Computed values

We ran HSE06 ΔSCF on r2SCAN geometries on an In atom (neighbours O at 2.17, 2.17, 2.17, 2.26, 2.28 and 2.32 Å; nearest metal Zn at 3.19 Å) in amorphous InGaZnO4 quenched at 270 K/ps (pristine, quenched model 8) (remark: not checked against measurements; a learned potential made the glass) and found that its In 3d BE shift vs. mean In BE of the defect-free film is -0.05 eV.